According to r2SCAN, the (0001) surface of Mg2Ga (P63/mmc) (7.2 Å film) has a computed energy band gap of 0.00 eV.
According to HISS, the (0001) Bi<sub>8</sub>AuNi<sub>3</sub> surface (R-3) (7.5 Å film) (remark: doubtful: the cells may differ in a second way, such as a distortion that only some of them made, so their differences needn't come from the stated change) has a near-Fermi-level density of states (DOS, window half-width ≈ 0.2 eV) of 0.363 states/eV per atom.
According to HSE06, an Au substitutional on In (Au<sub>In</sub>) in delafossite InAgO<sub>2</sub> (R-3m) (1 in 7) has a computed largest eigenvalue gap in the neighborhood of the Fermi level of 1.424 eV, a computed energy gap between occupied and unoccupied states of 1.424 eV, a total spin moment per cell of 2 Bohr magnetons and a largest atomic spin magnetic moment of 0.880 Bohr magnetons. Measurements on undoped InAgO2 (R-3m) find a band gap of 2.0 eV.
According to HSE06, the (100) SrHN surface (I4mm) (9.4 Å film) has a surface energy γ of 0.82 J/m².